Calculated properties

compound & space group & case & theory & remark & result \\
\hline
Pt3Sb2 & Ibam & (010) surface, 11.0 Å film & DFT (PBEsol) & - & workfunction 4.7 eV \\
VCoNi$_2$Si$_5$ & Imm2 & - & PET-OMat-S (machine-learned potential) & - & average volume per atom 13 Å3/atom \\
Rb$_2$Co$_2$NiS$_4$ & Fmmm & - & DFT (PBEsol) & - & bulk modulus B$_0$ 27 GPa \\
Y$_2$O$_2$BrI & P4mm & nanosheet, 1 layer & r2SCAN+D3(BJ)-ATM & - & electron band mass 2.69 m₀ \\
ZrMo$_2$N$_3$ & P6$_3$/mcm & B replacing N, 16.7% B & r2SCAN meta-GGA & - & N(E) within ~0.4 eV of E$_F$ 0.334 states/eV per atom \\
MgZn$_3$Ag$_2$F$_{10}$ & Cm & - & r2SCAN meta-GGA & - & electron band mass 0.49 m₀ \\
SnGePt$_2$O$_8$ & Immm & - & AM05 & - & calculated E$_{gap}$ 0.0 eV \\
MgZnSi$_2$O$_6$ & C2/c & - & r2SCAN meta-GGA & - & average volume per atom 11 Å3/atom \\
Rb$_2$CaMgSb$_2$ & P-4m2 & neutral missing Rb atom, 24-atom cell & r2SCAN meta-GGA & - & net μ$_{spin}$ per cell 1 μ_B; largest single-site spin moment (m$_{max}$) 0.141 μ_B \\
RhPdZnGa & P4mm & (110) surface, 10.7 Å film & HSE12 & doubtful: it includes the strain energy of another functional's geometry & E$_{surf}$ 1.4 J m⁻² \\
Co$_2$AgCu & R3m & (11-20) surface, 6.5 Å film & HSE06 hybrid DFT & doubtful: it includes the strain energy of another functional's geometry & E$_{surf}$ 1.0 J m⁻² \\
Ti$_3$FeIr$_2$ & P4/mmm & (110) surface, 8.2 Å film & r2SCAN+rVV10 & doubtful & workfunction 4.4 eV \\